Calculated properties

formula, case, functional, remark, "E_ads − E_ads(clean surface), positive if weaker [eV]"
(CH3)3CN-precovered Mo(321) (3.0 (CH3)3CN per nm²) with adsorbed NH3, periodic surface cell of 1.67 square nanometres, r²SCAN+rVV10//rev-vdW-DF2, the same calculation in rev-vdW-DF2 missed its lab check on clean surfaces; the layer rearranges into a lower form than its reference; the search may have missed a lower arrangement of the layer; the clean surface's cell may differ in width, 0.20
MeCp-precovered Rh(211) (1.7 ligands/nm²) with adsorbed HCOOH, periodic surface cell of 1.78 square nanometres, RPBE//rev-vdW-DF2, the same calculation in rev-vdW-DF2 missed its lab check on clean surfaces; the layer has a lower arrangement that the search missed; the clean surface's cell may differ in width, 0.11
HCHO adsorbed on the (0001) face of ruthenium already covered with 1.9 cyclopentadienyl ligands per square nanometer, periodic surface cell of 1.59 square nanometres, rev-vdW-DF2, this method missed its lab check on clean surfaces; the clean surface's cell may differ in width, -0.03